First-principles data

Crystal  Space group  System  Theory  Remark  Result
Mg0.371Cd0.629Se  F-43m  substitutionally disordered alloy  r2SCAN+rVV10  -  volume 27 Å³/atom
Sn4CaTe5(001) slab  I4/mmm  top layer SnTe, then SnTe and CaTe, from the bulk band edges  HSE06 hybrid DFT  -  electron affinity 3.5 eV
FeZnAg2F7 weberite(010) slab  -  top layer a half-occupied layer of F, then a half-occupied layer of AgZn, a half-occupied layer of F and 2 F, from the bulk band edges  HSE06 hybrid DFT  -  electron affinity 4.4 eV
calcium monophosphide  P-62m  As-for-P substitution (As_P), 4h site at (1/3, 2/3, 0.2), under growth conditions most favorable to the defect  r2SCAN with HSE06 band edges  -  formation energy with Fermi level at valence band top (charge +1) 0.56 eV; formation energy with Fermi level at valence band top (charge 0) 0.21 eV; formation energy with Fermi level at valence band top (charge -1) 1.19 eV; formation energy with Fermi level at valence band top (charge -2) 2.22 eV
Ta5Sr5O17(100) slab  Pnnm  top layer a half-occupied layer of O, then Sr5Ta5O5  r2SCAN meta-GGA  -  tensile surface stress averaged over directions 3.4 N/m
ScBiSr2O6  P2_1/c  interstitial H atom (H_i), growth conditions giving the lowest defect formation energy  r2SCAN with HSE06 band edges  further charges may be stable  formation energy with Fermi level at valence band top (charge +1) -1.43 eV; formation energy with Fermi level at valence band top (charge -1) 4.42 eV
BaS6  Pbca  neutral S monovacancy (V_S), Wyckoff position 8c at (0.17, 0.2, 0.96), S-rich limit  r2SCAN+rVV10  -  unrelaxed formation energy 0.57 eV; change of net moment 0.0 μB
chalcopyrite ZnGeP2  I-42d  interstitial H  DD-RSH-CAM  -  transition level above valence band (+1/-1) 1.38 eV; transition level below conduction band (+1/-1) 0.53 eV
Zr2SbP  P63/mmc  (10-11) surface, ending in Zr over P  r2SCAN meta-GGA  -  work function 3.1 eV
magnesium thioindate  Fd-3m  F-for-S substitution (F_S)  r2SCAN with HSE06 band edges  further charges may be stable  unpaired electrons (charge +1) 0.00; unpaired electrons (charge 0) 1
In3Ru(001) slab  P4_2/mnm  top layer a half-occupied layer of In, then RuIn, from the bulk band edges  HSE06 hybrid DFT  -  electron affinity 3.9 eV
WBa2O3F4  Cc  interstitial O (O_i)  r2SCAN with HSE06 band edges  -  unpaired electrons (charge +2) 2; unpaired electrons (charge +1) 1; unpaired electrons (charge 0) 0.00; unpaired electrons (charge -2) 0.00
luzonite-type In0.25Ga0.75P  -  P-on-Ga antisite defect (P_Ga)  r2SCAN with HSE06 band edges  -  zero phonon line (electron capture at charge +2) 1.11 eV; relaxation energy (electron capture at charge +2) 0.30 eV; mean phonon energy (electron capture at charge +2) 33 meV; lower bound on the Huang Rhys factor (electron capture at charge +2) 9.1; classical barrier to nonradiative capture (electron capture at charge +2) 0.55 eV; emission peak if radiative (electron capture at charge +2) 0.81 eV
BeTe  F-43m  interstitial H  HSE06 hybrid DFT  -  transition level above valence band (+1/-1) 0.94 eV; transition level below conduction band (+1/-1) 1.75 eV
BaP4Te2  Pnma  Se on P's site, site 4c at 0.1 0.25 0.67, in the growth that favours it most  r2SCAN+rVV10 with HSE06 band edges  further charges may be stable  formation energy with Fermi level at valence band top (charge +1) 0.40 eV; formation energy with Fermi level at valence band top (charge 0) 1.42 eV; formation energy with Fermi level at valence band top (charge -1) 2.35 eV
La2CaO4(101) slab  Pnma  top layer LaO, then Ca, from the bulk band edges  r2SCAN meta-GGA  -  electron affinity 1.1 eV
BaTe2O6  Cmcm  electron trapped by its own lattice distortion  r2SCAN meta-GGA  -  trapping energy 0.53 eV; level below conduction band 1.75 eV; distortion energy 1.22 eV; hopping barrier 0.21 eV
ordered CdSe0.5S0.5  P3m1  N-for-S substitution (N_S)  r2SCAN+rVV10 with HSE06 band edges  -  unpaired electrons (charge +2) 1; unpaired electrons (charge +1) 0.00; unpaired electrons (charge 0) 1; unpaired electrons (charge -1) 0.00
Ni3Pt  I4/mmm  (001) surface, ending in NiPt over 2 Ni and, on the other side, ending in 2 Ni over NiPt  r2SCAN meta-GGA  -  mean surface energy 2.39 J/m²; mean tensile surface stress averaged over directions 2.3 N/m
WCaSr2O6  I4/m  self-trapped hole (STH)  r2SCAN meta-GGA  The perfect crystal gains by a distortion that a defect or a carrier set off in another calculation, so it is probably unstable at 0 K, and these numbers are for the undistorted form  trapping energy 0.90 eV; level above valence band 2.42 eV; distortion energy 1.46 eV
InSbSe3  Cmc2_1  -  HSE06 hybrid DFT  -  calculated layer band gap 0.83 eV
skutterudite iridium triarsenide(110) slab  -  top layer As, then 2 As, from the bulk band edges  HSE06 hybrid DFT  -  ionization energy 4.6 eV
Cu2SrO4  I4_1/a  interstitial Cu (Cu_i)  r2SCAN with HSE06 band edges  further charges may be stable  zero phonon line (hole capture at charge +1) 1.23 eV; relaxation energy (hole capture at charge +1) 0.15 eV; mean phonon energy (hole capture at charge +1) 47 meV; lower bound on the Huang Rhys factor (hole capture at charge +1) 3.3; classical barrier to nonradiative capture (hole capture at charge +1) 1.92 eV; emission peak if radiative (hole capture at charge +1) 1.08 eV
AlZn2O2N  Cmc2_1  Si-for-Al substitution (Si_Al), Δμ from equilibrium with the host's decomposition products  r2SCAN with HSE06 band edges  -  formation energy with Fermi level in mid gap -0.45 eV